DFT results

| compound | case | method | result |
|---|---|---|---|
| second transition state in the aqueous cleavage of the Si-C bond of Si(NH2)3-CH2SiH3 (a cluster model of SiCN) by acid hydrolysis with H3O⁺ | 3 further explicit waters, etchant at 1 mol/L, associative path; at this point: Si-O forms and 2 H transfers | ωB97M-V/SMD//B3LYP-D4 | Si-C Wiberg bond order (bond to the leaving group) 0.74; intrinsic atomic orbital charge on the central Si 1.65 e; intrinsic atomic orbital charge on the leaving C -1.09 e; Si-O Wiberg bond order (forming bond) 0.31 |
| intermediate in the aqueous cleavage of the Si-C bond of Si(OH)3-CH2SiH3 (a cluster model of SiC or SiCO) by HF2⁻ | 4 further explicit waters, etchant at 1 mol/L, associative path; at this point: adduct | ωB97M-V/SMD//B3LYP-D4 | Si-C Wiberg bond order (bond to the leaving group) 0.74; intrinsic atomic orbital charge on the central Si 1.81 e; intrinsic atomic orbital charge on the leaving C -1.11 e; Si-F Wiberg bond order (new bond) 0.41 |